First-principles data

compound, system, theory, shortest distance from the molecule's C to the surface's Ru [Å], height of the precursor's Ru above the undisturbed layer's top heavy atom [Å], net Bader charge of the adsorbed molecule [e]
bare Ru(0001), "tricarbonyl(trimethylenemethane)ruthenium adsorbed on a full inhibitor layer of butylamine (bound by BuNH2 → C4H10N* + ½ H2; 2.5 per nm²), less one molecule per cell,, 1.57 nm² cell", r2SCAN+rVV10, 1.99, -2.0, -1.67